Computed values

When a Ga atom (bonded to 4 O; 3.43 Å from the defect) at an O vacancy (charge +2; the missing O was bonded to 1 In, 1 Ga and 2 Zn; nearest metals Zn at 1.9 Å, Ga at 2.4 Å, Zn at 2.5 Å, In at 2.6 Å and Ga at 3.4 Å) in InGaZnO4 (amorphous) is calculated with HSE06 on r²SCAN geometries (remark: such values missed their lab check; a learned potential made the glass; includes a lasting rearrangement of the glass), the C_Q(⁷¹Ga) is -17.2 MHz.